## Ge4SeTe3 in #26, (001)-plane biaxial strain: -1.5%
HSE03 results
theoretical smallest direct gap: 0.650 eV

## CS14 in #166, P = 0.5 GPa
rev-vdW-DF2 results
theoretical smallest direct gap: 2.345 eV

## O2Pb4SeTe in #38
GGA-PBEsol results
theoretical smallest direct gap: 1.110 eV

## Mg5Se4Te in #87
QSGW results
theoretical smallest direct gap: 3.246 eV

## F6GeLiRb in #149, under biaxial strain of +3% in the (11-20) plane, other dimensions fixed
HSE06 results
theoretical smallest direct gap: 8.495 eV
median energy of the optical transitions: 18.31 eV
energy relative to the unstrained cell: 3.831 meV/atom
mean in-plane stress, positive in tension: 1.645 GPa

## CdCoCsH6 in #149, P = 3 GPa
HSE06 results
theoretical smallest direct gap: 4.186 eV
hole mass (harmonic mean over directions): 0.699 m_e

## AsCuS in #60
HSE06 results
theoretical smallest direct gap: 1.167 eV

## C18H10Cl2N2 in #14
vdW-DF3-opt2 results
theoretical smallest direct gap: 2.187 eV

## NaNbS2 in #187
HSE06 results
theoretical smallest direct gap: 1.841 eV

## MgSc2Se2Te2 in C2
HSE03 results
theoretical smallest direct gap: 2.291 eV
hole mass (harmonic mean over directions): 1.529 m_e

## Bi2NbRbSe6 in #12
r²SCAN results
theoretical smallest direct gap: 0.353 eV

## Ge3S2SeSnTe in #8, P = 1.5 GPa
LDA results
remark: doubtful: the gap is so narrow that the bands may be crossed or inverted
theoretical smallest direct gap: 0.154 eV

## Ba2O9SrTiZr2 in #164, with the lattice vectors of Ba2SrZr2PbO9
HSEsol results
theoretical smallest direct gap: 4.041 eV

## Cu2In2S3Te in #5, P = 4 GPa
HSE06 results
theoretical smallest direct gap: 1.314 eV

## CaTiPb2O6 in F-43m
revPBE0 results
theoretical smallest direct gap: 4.340 eV

## GaNb2O8Sc in #2
HSE06 results
theoretical smallest direct gap: 4.914 eV

## AgC2KN2 in #166, uniaxially strained by -3% along [1-100], zero transverse strain
DD-RSH-CAM results
theoretical smallest direct gap: 7.116 eV

## Ag2Bi2Ca2S3Se3 in #6, with the lattice vectors of Sr2Ag2Bi2Se3S3
HSE06 results
theoretical smallest direct gap: 1.666 eV

## C18H4Cl4Sb4S4 in #2
DD-RSH-CAM results
remark: doubtful: the cells may differ in a second way, such as a distortion that only some of them made, so their differences needn't come from the stated change
theoretical smallest direct gap: 2.300 eV

## CHf2N4 in #164
GGA-PBEsol results
theoretical smallest direct gap: 2.647 eV

## CdMg4S6Zn in #5
HSE06 results
theoretical smallest direct gap: 2.360 eV
median energy of the optical transitions: 7.259 eV

## C18H4Cl4N4S4 in #2, P = 0.5 GPa
DD-r2SCANH results
remark: doubtful: the k-mesh, or the interpolation on it, may be too coarse
theoretical smallest direct gap: 2.405 eV

## MgO3Si post-perovskite in #63
DD-RSH-CAM results
theoretical smallest direct gap: 8.972 eV
expt.: MgO3Si (enstatite, Pbca): band gap = 8.8 eV (300 K, normal-incidence specular reflectance)

## Mo2O8Zr in #164, P = 6 GPa
r2SCAN0 results
theoretical smallest direct gap: 5.478 eV